We ran r2SCAN+U+rVV10 on Co5FeO12 [C2/m] and found that its occupation n_3d per Co atom is 6.9, its band center ε_3d − E_VBM of occupied Co states is -3.27 eV, its occupation n_3d per Fe atom is 5.6, its band center ε_3d − E_VBM of occupied Fe states is -5.70 eV, its occupation n_2p per O atom is 4.8 and its band center ε_2p − E_VBM of occupied O states is -3.11 eV.